Simulation summary

Calculations on TmPtScO5 in P1 with r2SCAN (remark: 4f moments left out) yield a magnetization M of 0.00 μB/atom.
Calculations on SrZn2MoN4 in P212121 with r2SCAN yield a magnetization M of 0.00 μB/atom.
With r²SCAN+rVV10, we obtain for YAl3S6 in C2/c a magnetization M of 0.00 μB/atom.
Calculations on Ni5HfO4(BO3)2 in Pnma with r²SCAN+U yield a magnetization M of 0.00 μB/atom.
Calculations on V2Fe4BeSi in P4/mmm with r2SCAN yield a magnetization M of 0.00 μB/atom.
With r²SCAN+rVV10, we obtain for MgPNS2 in R-3 a magnetization M of 0.00 μB/atom.
With r2SCAN, we obtain for NiIr2Cu in P4mm (remark: the magnetic order is undecided) a magnetization M of 0.13 μB/atom.
Calculations on MnFe2In3O9 in Cmcm with r²SCAN+U yield a magnetization M of 0.27 μB/atom.